Simulation summary

the reaction CHNC* → CH* + CN* on Ru(0001) by optB88-vdW//rev-vdW-DF2 (remark: the same calculation in rev-vdW-DF2 missed its lab check) -> forward activation barrier from the adsorbed reactant 0.50 eV
O-transfer step from adsorbed MoO₃ to the Mo(111) surface, MoO₃* → MoO₂* + O* by rev-vdW-DF2 (remark: this method missed its lab check) -> forward activation barrier from the adsorbed reactant 0.69 eV, transition-state energy referenced to the vapor-phase reactant -7.05 eV
H₂_ads → 2 H_ads on Rh(111) (PF₃ precoverage = 3.0 nm⁻²), cell cross-section 1.01 nm^2 by r2SCAN+rVV10//rev-vdW-DF2 (remark: the same calculation in rev-vdW-DF2 missed its lab check on clean surfaces' barriers; it may split as it lands; the slab's lower magnetic state isn't used) -> forward activation barrier from the adsorbed reactant 0.01 eV
O-transfer step from adsorbed CFO to the Ir(211) surface, CFO* → CF* + O* by rev-vdW-DF2 (remark: this method missed its lab check) -> forward activation barrier from the adsorbed reactant 1.58 eV